Simulation summary

InBiBa2Se5 (Cmc21) by r2SCAN+rVV10 → rate of change of the band gap with pressure -8.8 meV/GPa, calculated bandgap volume deformation potential αV 0.35 eV, calculated direct band gap deformation potential ∂Eg,dir/∂ln V 0.16 eV, bulk modulus 40.1 GPa